We ran DD-RSH-CAM with spin-orbit coupling on ordered Mg$_{0.5}$Cd$_{0.5}$O (#166) and found that its computed band-gap energy is 4.1 eV.
When Cu at infinite dilution in HfTa$_{2}$N (#129) is calculated with DFT (r2SCAN), the enthalpy of solution of Cu is 0.63 eV, the Cu dissolution enthalpy under solute-saturated conditions is 0.70 eV, the ΔV per Cu atom is -6.4 Å3 and the heat of solution at saturation minus that from the element is 0.07 eV.
We ran r2SCAN+rVV10 on Sc$_{5}$Sn$_{3}$ (#193) and found that its formation enthalpy is -0.8 eV/atom.
We ran r2SCANh on Cd$_{8}$Ga$_{7}$AlP$_{8}$S$_{8}$ (#1) and found that its mean atomic volume is 22 A^3/atom.